At the r2SCAN level, L21 Co2FeSn shows an avg. Bader charge (Co) of -0.29 e, an avg. Bader charge (Fe) of 0.38 e and an avg. Bader charge (Sn) of 0.20 e. According to r2SCAN, FrRuF6 (space group #166) has an avg. Bader charge (Fr) of 0.99 e, an avg. Bader charge (Ru) of 2.54 e and an avg. Bader charge (F) of -0.59 e. At the r2SCAN level, ilmenite CdSnO3 shows an avg. Bader charge (Cd) of 1.34 e, an avg. Bader charge (Sn) of 2.53 e and an avg. Bader charge (O) of -1.29 e. According to r2SCAN, Ba2Pd3ZnGa4 (space group #115) has an avg. Bader charge (Ba) of 1.25 e, an avg. Bader charge (Pd) of -0.88 e, an avg. Bader charge (Zn) of -0.15 e and an avg. Bader charge (Ga) of 0.07 e. At the r2SCAN level, HfNiPt6 (space group #123) shows an avg. Bader charge (Hf) of 2.00 e, an avg. Bader charge (Ni) of 0.56 e and an avg. Bader charge (Pt) of -0.43 e. According to r2SCAN+U, Ti2Si2O7 (space group C2/m) has an avg. Bader charge (Ti) of 2.12 e, an avg. Bader charge (Si) of 3.34 e and an avg. Bader charge (O) of -1.56 e. According to r2SCAN+rVV10, C25H32N2O7 (space group #1) has an avg. Bader charge (C) of 0.32 e, an avg. Bader charge (H) of 0.04 e, an avg. Bader charge (O) of -1.09 e and an avg. Bader charge (N) of -0.95 e. According to r2SCAN, BaLa2Ti3O10 (space group #63) has an avg. Bader charge (Ba) of 1.64 e, an avg. Bader charge (La) of 2.17 e, an avg. Bader charge (Ti) of 2.31 e and an avg. Bader charge (O) of -1.29 e. At the r2SCAN level, La4Ag3Si (space group P4/mmm) shows an avg. Bader charge (La) of 1.31 e, an avg. Bader charge (Ag) of -1.22 e and an avg. Bader charge (Si) of -1.57 e. According to r2SCAN, V2Ag3Sb4 (space group #194) has an avg. Bader charge (V) of 0.92 e, an avg. Bader charge (Ag) of -0.13 e and an avg. Bader charge (Sb) of -0.36 e. At the r2SCAN+rVV10 level, Li4Eu3Bi4 (space group Immm) shows an avg. Bader charge (Li) of 0.85 e, an avg. Bader charge (Eu) of 1.28 e and an avg. Bader charge (Bi) of -1.81 e. According to r2SCAN, La2NiPd3As4 (space group #115) has an avg. Bader charge (La) of 1.63 e, an avg. Bader charge (Ni) of -0.07 e, an avg. Bader charge (Pd) of -0.47 e and an avg. Bader charge (As) of -0.44 e. According to r2SCAN, SrScPO (space group #26) has an avg. Bader charge (Sr) of 1.52 e, an avg. Bader charge (Sc) of 1.83 e, an avg. Bader charge (P) of -1.91 e and an avg. Bader charge (O) of -1.44 e. At the r2SCAN level, Rb4AgCd3F12 (space group #229) shows an avg. Bader charge (Rb) of 0.91 e, an avg. Bader charge (Ag) of 1.26 e, an avg. Bader charge (Cd) of 1.50 e and an avg. Bader charge (F) of -0.78 e. According to r2SCAN, TiPt12Ga3 (space group #123) has an avg. Bader charge (Ti) of 1.71 e, an avg. Bader charge (Pt) of -0.39 e and an avg. Bader charge (Ga) of 0.98 e. According to r2SCAN+rVV10, RbAuZrS3 (space group P21/m) has an avg. Bader charge (Rb) of 0.83 e, an avg. Bader charge (Au) of 0.05 e, an avg. Bader charge (Zr) of 2.19 e and an avg. Bader charge (S) of -1.02 e.